DFT results

| crystal | symmetry | system | functional | result |
|---|---|---|---|---|
| MgRh2Ga | Fm-3m | on the lattice of MgRh2Si | N12 | calculated bandgap energy 0.00 eV |
| IrSiSe | P21/c | - | r2SCAN+rVV10 | calculated bandgap energy 1.20 eV |
| BaTiF$_{6}$ (barium hexafluorotitanate) | No. 166 | [11-20] axis strained uniaxially by +2.4% | r2SCAN | mean ε$_{trans}$ -0.558 % |
| InAl4AsSb4 | R3m | - | HSE03 | calculated bandgap energy 0.39 eV |
| TiPt$_{2}$S$_{2}$Se$_{4}$ | No. 156 | (0001) in-plane biaxial strain of -1.5%, no out-of-plane cell relaxation | rVV10 | density of states N(E) averaged over approximately E$_{F}$ ± 0.2 eV 0.280 states/eV per atom; E$_{strain}$ 5.635 meV/atom; average in-plane stress (σ$_{xx}$ + σ$_{yy}$)/2 (tensile > 0) -2.902 GPa |
| GaAl2NP2 | P3m1 | - | PBEsol | polycrystalline shear modulus in the Voigt-Reuss-Hill approximation 51.83 GPa; VRH Young's modulus 133.2 GPa; elastic stiffness constant C$_{11}$ 172.5 GPa; elastic stiffness constant C$_{12}$ 65.00 GPa; elastic stiffness constant C$_{13}$ 56.89 GPa; elastic stiffness constant C$_{33}$ 231.8 GPa |
| scandium zinc carbide (Sc$_{3}$ZnC) | No. 176 | - | PBEsol | formation energy -0.38 eV atom⁻¹ |
| zinc cadmium selenide (ZnCd$_{2}$Se$_{3}$) | No. 156 | -3% strain along [0001], no Poisson relaxation | r2SCAN | lowest zone-centre optic mode frequency (negative when imaginary) 21.28 cm^-1 |